With AM05, we obtain for an In dopant on an Al site (In_Al) in AlCuI4 (No. 82) (site fraction 1/5) (remark: doubtful: it includes the strain energy of another functional's geometry) a substitutional energy of 0.54 eV.